Simulation summary

Calculations on positive charge carriers (holes) in CsAlF4·2H2O (C2/c) with r2SCAN with spin–orbit coupling (remark: The holes are so heavy that they may hop rather than move in bands, which the calculation assumes) yield a Seebeck coefficient at 900 K (doping 1e+18 per cm³) of 862 μV/K, a Seebeck coefficient at 900 K (doping 1e+19 per cm³) of 664 μV/K, a Seebeck coefficient at 900 K (doping 1e+20 per cm³) of 465 μV/K and a Seebeck coefficient at 900 K (doping 1e+21 per cm³) of 268 μV/K. With HSE06, we obtain for negative charge carriers (e⁻) in Ca3Ge2As4 (P21/c) a Seebeck coefficient at 900 K (doping 1e+18 per cm³) of -661 μV/K, a Seebeck coefficient at 900 K (doping 1e+19 per cm³) of -466 μV/K, a Seebeck coefficient at 900 K (doping 1e+20 per cm³) of -270 μV/K and a Seebeck coefficient at 900 K (doping 1e+21 per cm³) of -86 μV/K. Calculations on positive charge carriers (holes) in delta-gallium selenide (P63mc) with r2SCAN with spin–orbit coupling yield a Seebeck coefficient at 900 K (doping 1e+18 per cm³) of 584 μV/K, a Seebeck coefficient at 900 K (doping 1e+19 per cm³) of 386 μV/K, a Seebeck coefficient at 900 K (doping 1e+20 per cm³) of 191 μV/K and a Seebeck coefficient at 900 K (doping 1e+21 per cm³) of 52 μV/K. Calculations on positive charge carriers (holes) in AlSiCN (P3m1) with HSE06 with spin–orbit coupling yield a Seebeck coefficient at 900 K (doping 1e+18 per cm³) of 737 μV/K, a Seebeck coefficient at 900 K (doping 1e+19 per cm³) of 538 μV/K, a Seebeck coefficient at 900 K (doping 1e+20 per cm³) of 341 μV/K and a Seebeck coefficient at 900 K (doping 1e+21 per cm³) of 153 μV/K. Calculations on electrons in CdZn4Se5 (I-4m2) with HSE06 with spin–orbit coupling yield a Seebeck coefficient at 900 K (doping 1e+18 per cm³) of -381 μV/K, a Seebeck coefficient at 900 K (doping 1e+19 per cm³) of -194 μV/K and a Seebeck coefficient at 900 K (doping 1e+20 per cm³) of -62 μV/K. With HSE06 with spin–orbit coupling, we obtain for negative charge carriers (e⁻) in Ti2Zn3O7 (Cmc21) a Seebeck coefficient at 900 K (doping 1e+18 per cm³) of -847 μV/K, a Seebeck coefficient at 900 K (doping 1e+19 per cm³) of -649 μV/K, a Seebeck coefficient at 900 K (doping 1e+20 per cm³) of -451 μV/K and a Seebeck coefficient at 900 K (doping 1e+21 per cm³) of -256 μV/K. With r2SCAN with spin–orbit coupling, we obtain for negative charge carriers (e⁻) in GaBiSrO4 (Cmcm) a Seebeck coefficient at 900 K (doping 1e+18 per cm³) of -606 μV/K, a Seebeck coefficient at 900 K (doping 1e+19 per cm³) of -409 μV/K, a Seebeck coefficient at 900 K (doping 1e+20 per cm³) of -220 μV/K and a Seebeck coefficient at 900 K (doping 1e+21 per cm³) of -86 μV/K. With r2SCAN with spin–orbit coupling, we obtain for negative charge carriers (e⁻) in Pt3MgO6 (Cmmm) (remark: The undoped crystal's own electrons and holes change the coefficient by 10 μV/K or more up to 10²⁰ per cm³ at 600 K and up to 10²⁰ at 900 K, and the second set's often at heavier doping and lower temperature too. Those values, of which some even have their sign reversed, hang on the gap, and on giving electrons and holes the same relaxation time. r2SCAN usually makes a gap too narrow. HSE06 gives these bands a gap of 1.21 eV) a Seebeck coefficient at 900 K (doping 1e+18 per cm³) of 229 μV/K, a Seebeck coefficient at 900 K (doping 1e+19 per cm³) of 210 μV/K, a Seebeck coefficient at 900 K (doping 1e+20 per cm³) of -42 μV/K and a Seebeck coefficient at 900 K (doping 1e+21 per cm³) of -230 μV/K. With r2SCAN with spin–orbit coupling, we obtain for negative charge carriers (e⁻) in Sn2Sr3O7 (Cmcm) a Seebeck coefficient at 900 K (doping 1e+18 per cm³) of -530 μV/K, a Seebeck coefficient at 900 K (doping 1e+19 per cm³) of -334 μV/K and a Seebeck coefficient at 900 K (doping 1e+20 per cm³) of -154 μV/K. Calculations on holes in Ba6Te2Se3S (C2/m) with r2SCAN with spin–orbit coupling yield a Seebeck coefficient at 900 K (doping 1e+18 per cm³) of 662 μV/K, a Seebeck coefficient at 900 K (doping 1e+19 per cm³) of 465 μV/K, a Seebeck coefficient at 900 K (doping 1e+20 per cm³) of 274 μV/K and a Seebeck coefficient at 900 K (doping 1e+21 per cm³) of 116 μV/K. Calculations on negative charge carriers (e⁻) in In4Ba3O9 (R32) with r2SCAN with spin–orbit coupling yield a Seebeck coefficient at 900 K (doping 1e+18 per cm³) of -474 μV/K, a Seebeck coefficient at 900 K (doping 1e+19 per cm³) of -279 μV/K and a Seebeck coefficient at 900 K (doping 1e+20 per cm³) of -112 μV/K. With r2SCAN with spin–orbit coupling, we obtain for positive charge carriers (holes) in Ga3YSrO7 (Cmm2) a Seebeck coefficient at 900 K (doping 1e+18 per cm³) of 830 μV/K, a Seebeck coefficient at 900 K (doping 1e+19 per cm³) of 631 μV/K, a Seebeck coefficient at 900 K (doping 1e+20 per cm³) of 433 μV/K and a Seebeck coefficient at 900 K (doping 1e+21 per cm³) of 235 μV/K. Calculations on electrons in Y3AuO6 (P-1) with HSE06 with spin–orbit coupling yield a Seebeck coefficient at 900 K (doping 1e+18 per cm³) of -745 μV/K, a Seebeck coefficient at 900 K (doping 1e+19 per cm³) of -546 μV/K, a Seebeck coefficient at 900 K (doping 1e+20 per cm³) of -348 μV/K and a Seebeck coefficient at 900 K (doping 1e+21 per cm³) of -151 μV/K. With HSE06 with spin–orbit coupling, we obtain for negative charge carriers (e⁻) in TiSi2O6 (C2/c) (remark: The electrons are so heavy that they may hop rather than move in bands, which the calculation assumes) a Seebeck coefficient at 900 K (doping 1e+18 per cm³) of -863 μV/K, a Seebeck coefficient at 900 K (doping 1e+19 per cm³) of -665 μV/K, a Seebeck coefficient at 900 K (doping 1e+20 per cm³) of -466 μV/K and a Seebeck coefficient at 900 K (doping 1e+21 per cm³) of -268 μV/K. With r2SCAN with spin–orbit coupling, we obtain for positive charge carriers (holes) in InAsO3 (R3m) a Seebeck coefficient at 900 K (doping 1e+18 per cm³) of 864 μV/K, a Seebeck coefficient at 900 K (doping 1e+19 per cm³) of 666 μV/K, a Seebeck coefficient at 900 K (doping 1e+20 per cm³) of 469 μV/K and a Seebeck coefficient at 900 K (doping 1e+21 per cm³) of 276 μV/K. Calculations on positive charge carriers (holes) in ordered In0.5GaAl0.5O3 (C2/c) with HSE06 with spin–orbit coupling yield a Seebeck coefficient at 900 K (doping 1e+18 per cm³) of 782 μV/K, a Seebeck coefficient at 900 K (doping 1e+19 per cm³) of 584 μV/K, a Seebeck coefficient at 900 K (doping 1e+20 per cm³) of 385 μV/K and a Seebeck coefficient at 900 K (doping 1e+21 per cm³) of 186 μV/K.